At the r²SCAN+U level, Ba2MoO4 (space group Immm) shows a Ba 5d partial density of states at the Fermi level per eV per Ba atom of 0.019, a Mo 4d partial density of states at the Fermi level per eV per Mo atom of 0.45 and an O 2p partial density of states at the Fermi level per eV per O atom of 0.061. According to r2SCAN, WC-type HfS (space group P-6m2) has a mean Bader charge on hafnium atoms of 1.43 e and a mean Bader charge on sulfur atoms of -1.43 e. According to r2SCAN, YRhPdGe2 (space group P4/nmm) has a 4d orbital population per Y atom (occupied states) of 1.9, a mean energy of the filled yttrium 4d states measured from the Fermi level of -2.68 eV, a 4d orbital population per Rh atom (occupied states) of 8.4, a mean energy of the filled rhodium 4d states measured from the Fermi level of -3.02 eV, a 4d orbital population per Pd atom (occupied states) of 9.2 and a mean energy of the filled palladium 4d states measured from the Fermi level of -4.01 eV. According to r2SCAN, Sr2GdCu2GaO7 (space group Ima2) has a shear modulus of 63.2 GPa, a modulus of elasticity in tension of 162 GPa, a Poisson's ratio of 0.29, a mass density of 6.28 g/cm^3, a bulk modulus −V(∂P/∂V) of 125 GPa and a universal anisotropy of 0.18. At the r2SCAN level, PdAu6Zn2 (space group C2/m) shows a 44 component of the elastic stiffness tensor in Voigt notation of 28.8 GPa, a 55 component of the elastic stiffness tensor in Voigt notation of 28.2 GPa, a 66 component of the elastic stiffness tensor in Voigt notation of 51.7 GPa, a 15 component of the elastic stiffness tensor in Voigt notation of -11.6 GPa, a 25 component of the elastic stiffness tensor in Voigt notation of 3.5 GPa and a 35 component of the elastic stiffness tensor in Voigt notation of -7.1 GPa. At the r2SCAN level, Nb4CTe5 (space group C2/m) shows a Vzz(C) of -1.44 ×10²¹ V/m² and an asymmetry parameter of the electric field gradient at C of 0.36. At the r²SCAN+rVV10 level, Ag2HgSiSe4 (space group I-42m) shows a mean Bader charge on silver atoms of 0.33 e, a mean Bader charge on mercury atoms of 0.46 e, a mean Bader charge on silicon atoms of 2.18 e and a mean Bader charge on selenium atoms of -0.83 e. According to r²SCAN+U+rVV10, MnGa2Br8 (space group C2/m) has a pressure derivative of the band gap of -197 meV/GPa, a calculated dE_g/d ln V of 1.98 eV, a calculated volume deformation potential of the minimum direct band gap of 1.98 eV, a normalized volume derivative of the magnetic moment, (V/M)(dM/dV) of 0.01 and a bulk modulus −V(∂P/∂V) of 10.1 GPa. According to HSE06, Tl5Br2Cl3 (space group C2/m) has a calculated direct band gap of 2.88 eV, a calculated Eg^SOC of 2.63 eV and a calculated min. direct gap (incl. SOC) of 2.66 eV. According to r²SCAN+rVV10, SrAu2Se2 (space group I41/amd) has a Vzz(Sr) of 2.38 ×10²¹ V/m², an asymmetry parameter of the electric field gradient at Sr of 0.00, a magnitude of the Sr quadrupole coupling constant of 17.6 MHz, a highest Sr NQR frequency of 2.93 MHz, a Vzz(Se) of -19.8 ×10²¹ V/m² and an asymmetry parameter of the electric field gradient at Se of 0.29. At the r²SCAN+U level, BiV5O10 (space group P1) shows a calculated Eg^SOC of 0.16 eV. According to r²SCAN+rVV10, AgInSnSe4 (space group I-4) has a hole effective mass in the ab plane of 0.76 mₑ and a hole effective mass along [001] of 0.89 mₑ.